1. methylated a-SiO2 (SiOCH model) with 2.8 Si-CH3 and 1.4 OH per nm², reaction C4H12NSi* + NH3 → C4H14N2Si + H* at a full inhibitor layer of bis(dimethylamino)dimethylsilane (bound by SiMe2(NMe2)2 + H* → SiC4H12N* + C2H7N; 0.7 per nm²), A = 1.45 nm² per cell: optB88-vdW//r2SCAN+rVV10 (remark: r2SCAN+rVV10 missed its lab check on layers' densities and losses; one patch of a glass that a learned potential made; the slab may have a lower form) activation barrier (from the adsorbed state) 1.46 eV, transition-state energy (relative to the separated reactants) 1.04 eV, reaction energy (from the separated reactants to the adsorbed products) 0.21 eV, reaction energy (from the separated reactants to the separated products) 1.31 eV, desorption energy of the gaseous product 1.10 eV
2. Si(100)(2×1) with two F atoms per dimer (one on each Si), etch step (*Si)2(*SiF)SiF + HF(g) → (*Si)2SiF2 + *SiHF (HF breaking the Si-Si dimer bond; biaxially strained by +2%), simulation cell of 1.23 nm²: r2SCAN+rVV10 (remark: this method missed its lab check on barriers) activation barrier (from the adsorbed state) 1.46 eV, transition-state energy (relative to the separated reactants) 1.11 eV, reverse barrier 2.89 eV, overall barrier (largest rise from any state to a later one) 1.46 eV
3. 2×1-reconstructed clean Si(001), reaction AsH3(g) → AsH2* + H* (dissociative adsorption) at neighbouring atoms of two dimers in one row (bare Ge and bare Ge), A = 2.36 nm² per surface cell: HSE06-D3(BJ)//r2SCAN+rVV10 (remark: r2SCAN+rVV10 missed its lab check on barriers; a state with two lone dangling bonds may have a lower, spin-polarized form) activation barrier (from the adsorbed state) 0.53 eV, transition-state energy (relative to the separated reactants) -0.52 eV, reverse barrier 1.26 eV